Calculations on CrPt9Ag2 (space group P4/mmm) (ferromagnetic (001) sheets with alternating magnetization) with r²SCAN yield a density of states within about 0.4 eV of the Fermi level of 0.953 states/eV per atom, a largest spin moment on one atom of 3.095 μB and an energy relative to the ferromagnetic start of 15.80 meV per Cr atom. Calculations on Cu2CdGeS2Te2 (space group Ama2) (+0.8% biaxial strain parallel to (100)) with WC yield a density of states within about 0.4 eV of the Fermi level of 0.154 states/eV per atom. With MS0, we obtain for Hf8Ru3Pd (space group P4/mmm) a density of states within about 0.4 eV of the Fermi level of 0.836 states/eV per atom. Calculations on LuCrO4 (space group C2/c) (with the lattice vectors of LuMoO4) with GGA-PBEsol yield a density of states within about 0.4 eV of the Fermi level of 0.344 states/eV per atom, a spin polarisation near the Fermi level of 94.38 % and a largest spin moment on one atom of 0.939 μB. With rMS-RPBEl, we obtain for LaRh6Ge4 (space group P-6m2) a density of states within about 0.4 eV of the Fermi level of 0.406 states/eV per atom. With GGA-PBEsol, we obtain for CoFeBi2O8 (space group Cmmm) a density of states within about 0.4 eV of the Fermi level of 0.481 states/eV per atom, a spin polarisation near the Fermi level of -47.31 % and a largest spin moment on one atom of 1.974 μB. Calculations on BaLa5Se8 (space group I-4) (with the lattice vectors of BaLa5S8) with GGA-PBEsol yield a density of states within about 0.4 eV of the Fermi level of 0.494 states/eV per atom, a shear modulus (Hill average) of 51.59 GPa, a Young's modulus (Hill average) of 133.7 GPa, an elastic constant C11 of 196.9 GPa, an elastic constant C12 of 64.59 GPa and an elastic constant C13 of 63.66 GPa. Calculations on V4O9 (space group Pnma) (uniaxial [010] strain of +0.5%) with r²SCAN (remark: doubtful: the average over energy may be far from the value at the Fermi level itself, and can even change the other way) yield a density of states within about 0.4 eV of the Fermi level of 0.174 states/eV per atom. Calculations on NbNi5Mo6 (space group Immm) with r²SCAN yield a density of states within about 0.4 eV of the Fermi level of 1.137 states/eV per atom. Calculations on PtIr5Al6 (space group Cmmm) with MS0 yield a density of states within about 0.4 eV of the Fermi level of 0.247 states/eV per atom. Calculations on YIrAgAl5 (space group C2/m) (uniaxial [010] strain of +1%) with r²SCAN yield a density of states within about 0.4 eV of the Fermi level of 0.311 states/eV per atom, an energy relative to the unstrained cell of 0.721 meV/atom and a uniaxial stress, positive in tension of 1.159 GPa. With GGA-PBEsol, we obtain for MgMnCo2 (space group R-3m) (remark: doubtful) a density of states within about 0.4 eV of the Fermi level of 1.047 states/eV per atom, a shear modulus (Hill average) of 71.12 GPa, a Young's modulus (Hill average) of 184.4 GPa, an elastic constant C11 of 277.8 GPa, an elastic constant C12 of 101.7 GPa and an elastic constant C13 of 76.42 GPa. Calculations on Ga2Sn4BiAs (space group C2) with GGA-PBEsol yield a density of states within about 0.4 eV of the Fermi level of 0.149 states/eV per atom. Calculations on AgSnBi (space group P-43m) with r2SCAN+SOC yield a density of states within about 0.4 eV of the Fermi level of 0.503 states/eV per atom. With r²SCAN, we obtain for NiTi (space group P-3) (-1% uniaxial strain along [0001]) a density of states within about 0.4 eV of the Fermi level of 1.091 states/eV per atom, an energy relative to the unstrained cell of 0.436 meV/atom and a uniaxial stress, positive in tension of -0.983 GPa. With GGA-PBEsol, we obtain for Chevrel-phase UMo6S8 (+1% biaxial strain parallel to (10-10)) a density of states within about 0.4 eV of the Fermi level of 0.534 states/eV per atom, a spin polarisation near the Fermi level of 74.48 %, an energy relative to the unstrained cell of 2.446 meV/atom and a mean in-plane stress, positive in tension of 2.227 GPa.